Computed values

SCAN+rVV10 predicts that CrWCN (#156) has a calculated band gap of 0.00 eV.
DFT-PBEsol predicts that the (1 1 0) surface of MgRuIn2 (#63) (9.7 Å thick film) has a density of states within about 0.2 eV of the Fermi level of 0.698 states/eV per atom.
DFT-HSE06 gives the (010) surface of AgGaTe2 (P21/c) (12.2 Å film) a mean distance to the nearest neighbour of 2.645 Å, a distance between the film's outermost nuclei of 11.33 Å and a shortest distance between two atoms of 2.512 Å.
DFT-HSE06 predicts that Ti3WIr2 (#123) has a density of states within about 0.2 eV of the Fermi level of 0.492 states/eV per atom.
DFT-r2SCAN predicts that TaTiRu2Ni2Pt2 (#65) has a volume of 13.8 Å³ per atom.
DFT-r2SCAN gives nickel-site silver (Ag_Ni) in Cu3Au-type Ni3Sn (substituted fraction x = 1/24) a lattice constant a of 3.711 Å, a mean distance from the doped site to its 12 nearest neighbours of 2.684 Å and a change in volume per atom of 1.836 %.
DFT-HSE06 gives HfAlC2 (#123) (remark: doubtful: it includes the strain energy of another functional's geometry) a formation energy of -0.04 eV per atom.
DFT (LDA) gives Co3Ag (Pmmn) (remark: doubtful: it includes the strain energy of another functional's geometry) a formation energy of 0.38 eV per atom.